DFT results

Calculations on the reaction RuO4 → RuO3* + O* at a full inhibitor layer of benzaldehyde (bound by benzaldehyde → benzaldehyde*; 2.2 per nm²), less one molecule per cell, on TiN(100) (clean surface) (at a gas pressure of 10 Pa, in a 1.78 nm² simulation cell) with transition-state theory on optB88-vdW//r²SCAN+rVV10 (remark: not checked against measurements; from a constrained structure, not a true saddle; its electronic state is in doubt; with estimated vibrations) yield a log10 of the reaction probability per surface collision at 250 °C of 0.0.
With transition-state theory on ωB97M-V//r²SCAN+rVV10, we obtain for the reaction Ru(PhEt)(Et-chd) → Ru(PhEt)* + Et-chd (Ru(PhEt)(Et-chd) = (1-ethyl-1,4-cyclohexadiene)(ethylbenzene)ruthenium) at a full inhibitor layer of (dimethylamino)trimethylsilane (bound by SiMe3(NMe2) + H* → SiC3H9* + C2H7N; 2.8 per nm²) on a-SiO₂ slab with 4.1 surface OH per nm² (at a gas pressure of 10 Pa, in a 1.45 nm² simulation cell) (remark: not checked against measurements; a higher saddle may lie on the way; from a constrained structure, not a true saddle; one patch of a glass that a learned potential made; the constraint may raise the top; the slab has a lower form; the true top may be higher; with estimated vibrations) a log10 of the reaction probability per surface collision at 250 °C of -34.4.